Calculated properties

- Ag3 Br1 F5 (C2/m): r2SCAN meta-GGA Ag 4d projected DOS at the Fermi level (states/eV per Ag atom) 0.33, Br 4p projected DOS at the Fermi level (states/eV per Br atom) 0.50, F 2p projected DOS at the Fermi level (states/eV per F atom) 0.13
- Br4 Er4 Os1 (C2/c): HSE06 hybrid DFT (remark: 4f levels left out) calculated E_g^dir 1.35 eV, calculated E_g (with SOC) 1.17 eV, calculated direct gap E_g,dir with spin-orbit coupling included 1.21 eV
- Ag2 Ga1 Mg3 Y3 (P-62m): r2SCAN meta-GGA ΔE_f -0.35 eV/atom
- Cs1 O6 Pu1 Te1 (Imma): r2SCAN meta-GGA E above hull 0.0 meV per atom, cohesion energy 4.65 eV/atom, ρ 6.48 g cm⁻³, ΔE_f with SOC -2.103 eV/atom
- La4Ag2N (I4/mmm): r2SCAN meta-GGA ρλ product along the least favorable axis 37.0 ×10⁻¹⁶ Ω m², spin polarization of the current 0.0 %
- triplite-type Co2(PO4)F (C2/c): r²SCAN+U V_zz at the P nucleus 0.73 ×10²¹ V/m², EFG asymmetry parameter η at the P site 0.59, V_zz at the F nucleus 5.13 ×10²¹ V/m², EFG asymmetry parameter η at the F site 0.48
- F6 K1 Pu1 Rb2 (C2/m): r²SCAN+U magnitude of the Pu spin magnetic moment with spin-orbit coupling 4.22 Bohr magnetons, net spin magnetisation including spin-orbit coupling 4.86 μB per formula unit
- Al1 Se2 Zr6 (Pnnm): r2SCAN meta-GGA Zr 4d orbital occupancy per atom 3.1, Zr 4d-band center vs. E_F (occupied states) -1.61 eV, Al 3p orbital occupancy per atom 2.4, Al 3p-band center vs. E_F (occupied states) -1.90 eV, Se 4p orbital occupancy per atom 4.4, Se 4p-band center vs. E_F (occupied states) -5.38 eV
- Fe4O5F3 (P-1): r²SCAN+U average net Bader charge per Fe atom 2.00 e, average net Bader charge per O atom -1.13 e, average net Bader charge per F atom -0.78 e
- NH4PbCl3 (R3): r²SCAN shifted to the HSE06 gap + SOC ordinary refractive index at 589 nm 1.96, n (E ∥ c, λ = 589 nm) 2.05
- Au8 Y1 Zn2 (C2/m): r2SCAN meta-GGA DOS at the Fermi level (SOC included) 0.21 per eV per atom
- C1 S1 V2 (P63/mmc): r2SCAN meta-GGA calculated E_gap 0.00 eV